First-principles data

1. trigonal YScAu2Ga2 (P-3m1, trigonal), (11-20) surface plane, 8.8 Å slab: r2SCAN+SOC work function 4.36 eV
2. cubic NiAlP (F-43m, cubic): r2SCAN average volume per atom 13.3 A^3/atom
3. rhombohedral TaMo6 (R-3, rhombohedral), substitutional Nb impurity at the Ta site (Nb_{Ta}), 1/5 substitution: HISS near-Fermi-level density of states (DOS, window half-width ≈ 0.4 eV) 0.377 states/eV per atom
4. orthorhombic Ti4PdPt3 (Fmm2, orthorhombic): PBEsol formation enthalpy -0.86 eV atom⁻¹
5. Zr3RhGa5 (P-62m): HSE06 near-Fermi-level density of states (DOS, window half-width ≈ 0.2 eV) 0.288 states/eV per atom
6. MgFe2 (P63/mmc), (10-10) surface, 12.4 Å film: HSE12 (remark: doubtful: it includes the strain energy of another functional's geometry) surface energy per unit area 1.17 J m-2
7. ZrNAt (Pmmn): rev-vdW-DF2 average volume per atom 25.4 A^3/atom
8. monoclinic Pt4Cu3Al (C2/m, monoclinic), (100) surface plane, 5.9 Å slab: r2SCAN surface energy per unit area 2.01 J m-2
9. Na3InSb2 (P21/c), Sn substituting for Sb (site 3 of 4), 1 in 16: LDA (remark: doubtful: it includes the strain energy of another functional's geometry) ΔE_sub 0.95 eV
10. Ba2N2Cl (C2/c): PET-MAD-S 1.6 (machine-learned potential) Debye characteristic temperature from elastic data 250.7 K
11. monoclinic RhZn2Ga (P2_1/m, monoclinic): r2SCAN cell length a 5.203 Å, b-axis length 4.130 Å, lattice parameter c 5.306 Å, theoretical density 8.972 g cm⁻³, avg. NN distance rNN 2.497 Å, cell angle beta (conventional cell) 99.92 deg
12. orthorhombic VCu3O6 (Cmc2_1, orthorhombic), (100) surface plane, 7.9 Å slab: r2SCAN magnetization M 0.20 Bohr magnetons per atom
13. orthorhombic CaZn2GaAl (Imm2, orthorhombic), (100) surface plane, 12.2 Å slab: PBEsol surface energy per unit area 1.16 J m-2
14. rhombohedral Ni2InTaO6 (R3, rhombohedral), substitutional N impurity at the O site (N_{O}) (site 1 of 2), 1/24 substitution: r2SCAN theoretical electronic gap between occupied and empty levels 0.537 eV
15. C14 Laves phase TiCr2: HSE12s near-Fermi-level density of states (DOS, window half-width ≈ 0.4 eV) 0.468 states/eV per atom
16. trigonal Sc3Ga2Al3N8 (P3m1, trigonal): HSE06 cell length a 3.268 Å, lattice parameter c 20.91 Å